Calculated properties

Within PBEsol, Zn/Mo co-substituted ZrO₂ (monoclinic, P21/c) with cation fractions of 3.12% and 3.12%, respectively (relaxed lattice parameters and positions (zero stress), one Zr₃₀ZnMoO₆₄ SQS, no configurational averaging) (remark: not checked against measurements) is found to have an energy relative to the polar Pca21 phase of -48.4 meV per formula unit. La/W co-substituted Hf₀.₅Zr₀.₅O₂ (monoclinic, P21/c) with cation fractions of 12.5% and 6.25%, respectively (relaxed lattice parameters and positions (zero stress), one Hf₁₃Zr₁₃La₄W₂O₆₄ SQS, no configurational averaging) was studied in PBEsol (remark: not checked against measurements; the monoclinic phase is strongly distorted), where its energy relative to the polar Pca21 phase equals -34.6 meV per formula unit. Within PBEsol, the tetragonal phase of HfO₂ (space group P42/nmc) with La substituting 12.5% of cation sites and charge-compensating vacancies on 3.12% of O sites, the dopants stacked in consecutive adjacent cation planes normal to the polar phase's a axis (unstrained Hf₂₈La₄O₆₂ supercell) (remark: the same calculation in r2SCAN+rVV10 missed its lab check; the tetragonal cell is distorted, and is tetragonal only on average) is found to have an energy relative to the polar Pca21 phase of -33.4 meV per formula unit. tetragonal P42/nmc Hf₀.₅Zr₀.₅O₂ with Ca and W substituting 3.12% and 3.12% of the cations, respectively (relaxed lattice parameters and positions (zero stress), one Hf₁₅Zr₁₅CaWO₆₄ SQS, no configurational averaging) was studied in HSE06 on r2SCAN+rVV10 geometries (remark: the same calculation in r2SCAN+rVV10 missed its lab check), where its energy relative to the polar Pca21 phase equals 33.7 meV per formula unit.